compound, symmetry, method, computed excess of the optical onset over the energy gap [eV], direct absorption onset at α = 10 μm⁻¹ [eV], direct-transition absorption coefficient α(589 nm) [per μm], ideal solar conversion efficiency of a 0.5 micron thick PV cell without phonon-assisted absorption [%]
MnIn2O5, Pnma, r2SCAN+U shifted to the HSE06 gap, 0.06, 2.85, 0.00, 9.0
NbP2O7, #29, r2SCAN shifted to the HSE06 gap, 0.10, 1.94, 21, 18.3
Tl2YUS4 (thallium yttrium uranium sulfide), #10, r2SCAN+rVV10 shifted to the HSE06 gap, 0.20, 0.99, 17, 22.5
AuGeP, #160, r2SCAN shifted to the HSE06 gap, 0.59, 2.22, 8.0, 15.4